We ran rev-vdW-DF2 on InCuNiSn (Pmn2_1) and found that its electronic DOS in a window of about ±0.2 eV centered on the Fermi energy is 0.387 states/eV per atom.
When AlB2-type niobium diboride (P6/mmm) is calculated with PW91, the electronic DOS in a window of about ±0.2 eV centered on the Fermi energy is 0.341 states/eV per atom and the mean magnitude of the group velocity on the Fermi surface is 8.196 10⁵ m/s.
When Ti3MoN2 (Imm2) ([010] axis strained by +1.5%, remaining dimensions unchanged) is calculated with DFT-r2SCAN, the electronic DOS in a window of about ±0.2 eV centered on the Fermi energy is 0.701 states/eV per atom.
When TaZrSe3Te (P3m1) is calculated with DFT (LDA), the electronic DOS in a window of about ±0.2 eV centered on the Fermi energy is 0.589 states/eV per atom.
When VMoN2 (P6_3/mmc) (using the MnMoN2 cell parameters) is calculated with DFT-r2SCAN, the electronic DOS in a window of about ±0.2 eV centered on the Fermi energy is 0.411 states/eV per atom.
When AuAg7InPb (Pm) is calculated with vdW-DF-C09, the electronic DOS in a window of about ±0.2 eV centered on the Fermi energy is 0.295 states/eV per atom.
When Nb2CoAlS2 (Pm) ([100] axis strained by -1.5%, remaining dimensions unchanged) is calculated with DFT-PBE, the electronic DOS in a window of about ±0.2 eV centered on the Fermi energy is 0.376 states/eV per atom, the energy relative to the unstrained structure is 3.174 meV per atom and the σ_uniaxial (tensile > 0) is -4.429 GPa.
When Ba3P (P6_3/mcm) (4 GPa) is calculated with r2SCAN+SOC, the electronic DOS in a window of about ±0.2 eV centered on the Fermi energy is 0.853 states/eV per atom.
When PtNiAgCu5 (Pmm2) (+1.5% uniaxial strain along [001]) is calculated with DFT-PBEsol, the electronic DOS in a window of about ±0.2 eV centered on the Fermi energy is 0.468 states/eV per atom, the energy relative to the unstrained structure is 0.671 meV per atom and the σ_uniaxial (tensile > 0) is 1.220 GPa.
When ruthenium nitride (RuN) (P-62m) is calculated with DFT-PBE, the electronic DOS in a window of about ±0.2 eV centered on the Fermi energy is 0.946 states/eV per atom.
When PtCo3SiGe3 (Pm) is calculated with DFT-PBE (remark: doubtful), the electronic DOS in a window of about ±0.2 eV centered on the Fermi energy is 0.441 states/eV per atom.
We ran DFT-PBEsol on dicalcium cuprate (Ca2CuO3) (Immm) and found that its electronic DOS in a window of about ±0.2 eV centered on the Fermi energy is 0.117 states/eV per atom.
We ran DFT (LDA) on Fe3Co4 (R-3m) and found that its electronic DOS in a window of about ±0.2 eV centered on the Fermi energy is 1.564 states/eV per atom.
When tetragonal Bi2Pd ((001) biaxial strain, ε = -1.2%) is calculated with DFT-PBEsol, the electronic DOS in a window of about ±0.2 eV centered on the Fermi energy is 0.400 states/eV per atom and the mean magnitude of the group velocity on the Fermi surface is 9.096 10⁵ m/s.
When VRu (Pm-3m) (using the VFe cell parameters) is calculated with DFT-PBE, the electronic DOS in a window of about ±0.2 eV centered on the Fermi energy is 1.321 states/eV per atom, the mean magnitude of the group velocity on the Fermi surface is 3.575 10⁵ m/s, the intraband plasma frequency ωp (isotropic average) is 6.794 eV and the directionally averaged resistivity–mean free path product is 4.596 10⁻¹⁶ Ω m².
When Ca3SiGe5 (R3) is calculated with DFT-r2SCAN, the electronic DOS in a window of about ±0.2 eV centered on the Fermi energy is 0.091 states/eV per atom.
When IrPtNiAl3 (P4mm) is calculated with DFT-PBEsol, the electronic DOS in a window of about ±0.2 eV centered on the Fermi energy is 0.312 states/eV per atom, the intraband plasma frequency ωp (isotropic average) is 5.289 eV, the Drude plasma frequency for light polarized in the basal plane is 5.386 eV, the bare c-axis plasma frequency ωp,c is 5.092 eV, the directionally averaged resistivity–mean free path product is 12.71 10⁻¹⁶ Ω m² and the basal-plane ρλ is 11.72 10⁻¹⁶ Ω m².
We ran DFT-PBE on Sc6Al2CN (Fm-3m) and found that its electronic DOS in a window of about ±0.2 eV centered on the Fermi energy is 0.332 states/eV per atom, its G_VRH is 85.56 GPa, its isotropic Young's modulus in the Voigt–Reuss–Hill (VRH) scheme is 201.9 GPa, its single-crystal elastic constant C11 is 223.4 GPa, its single-crystal elastic constant C12 is 45.88 GPa and its single-crystal elastic constant C44 is 83.48 GPa.
When MnCoFe6 (Pmm2) is calculated with DFT-PBEsol, the electronic DOS in a window of about ±0.2 eV centered on the Fermi energy is 1.197 states/eV per atom.
We ran LAK on AlBNSb (Cm) (-1.5% axial strain in the [010] direction) and found that its electronic DOS in a window of about ±0.2 eV centered on the Fermi energy is 0.239 states/eV per atom.
When RuNiAl3 (I4mm) is calculated with WC, the electronic DOS in a window of about ±0.2 eV centered on the Fermi energy is 0.319 states/eV per atom.
When InSbTe3 (R3m) is calculated with DFT (LDA) (remark: doubtful), the electronic DOS in a window of about ±0.2 eV centered on the Fermi energy is 0.203 states/eV per atom.
We ran rSCAN on Hf2MnNi (P4/mmm) and found that its electronic DOS in a window of about ±0.2 eV centered on the Fermi energy is 0.594 states/eV per atom and its mean magnitude of the group velocity on the Fermi surface is 4.061 10⁵ m/s.
We ran DFT-PBEsol on GeSi4C (P3m1) ((0001) biaxial strain, ε = +2%) and found that its electronic DOS in a window of about ±0.2 eV centered on the Fermi energy is 0.119 states/eV per atom and its mean in-plane stress (negative in compression) is 3.596 GPa.
We ran PBE+D3(BJ) on Sb2GaP3 (Imm2) (using the In2GaP3 cell parameters) and found that its electronic DOS in a window of about ±0.2 eV centered on the Fermi energy is 0.526 states/eV per atom.
When NiAl2B6 (C2/m) is calculated with DFT-PBEsol, the electronic DOS in a window of about ±0.2 eV centered on the Fermi energy is 0.225 states/eV per atom.
We ran DFT-PBE on TiTaSi2 (Pmm2) and found that its electronic DOS in a window of about ±0.2 eV centered on the Fermi energy is 0.566 states/eV per atom.
We ran DFT-PBE on ZrW3TiC5 (R3m) ((0001) biaxial strain, ε = +1.2%) and found that its electronic DOS in a window of about ±0.2 eV centered on the Fermi energy is 0.408 states/eV per atom.
We ran rSCAN on CoPd3 (P4/mmm) (using the CoNi3 cell parameters) and found that its electronic DOS in a window of about ±0.2 eV centered on the Fermi energy is 0.805 states/eV per atom, its mean magnitude of the group velocity on the Fermi surface is 3.690 10⁵ m/s, its spin polarisation of the electronic states near the Fermi level is -43.02 % and its highest spin moment of any atom is 1.991 μB. In the lab, unstrained CoPd3 (phase not stated) shows an ordered moment of 2 μB (for Co, neutron diffraction).
We ran revPBE on ZrWTi2C4 (R-3m) ((0001) biaxial strain, ε = +1.5%) and found that its electronic DOS in a window of about ±0.2 eV centered on the Fermi energy is 0.295 states/eV per atom.
When Al2NP (P-3m1) is calculated with rSCAN, the electronic DOS in a window of about ±0.2 eV centered on the Fermi energy is 0.277 states/eV per atom and the mean magnitude of the group velocity on the Fermi surface is 10.37 10⁵ m/s.
When MoCo3 (Pm-3m) is calculated with DFT-PBE, the electronic DOS in a window of about ±0.2 eV centered on the Fermi energy is 0.822 states/eV per atom, the mean magnitude of the group velocity on the Fermi surface is 2.380 10⁵ m/s, the spin polarisation of the electronic states near the Fermi level is -5.65 % and the highest spin moment of any atom is 0.277 μB.